First-principles data

Compound  Case  Theory  Remark  E$_a$,des of the gaseous product at 250 °C (Arrhenius) [eV]  Base-10 logarithm of the product desorption rate constant in s⁻¹ at 250 °C
amorphous HfO$_2$ with 6.7 OH/nm²  reaction O-H* + ZnEt2 → O-ZnEt* + C2H6 (ZnEt2 = diethylzinc), surface cell area 1.19 nm², p = 10 Pa  transition-state theory on HSE06-D3(BJ)//r2SCAN+rVV10  not checked against measurements; one patch of a glass that a learned potential made  0.19  12.7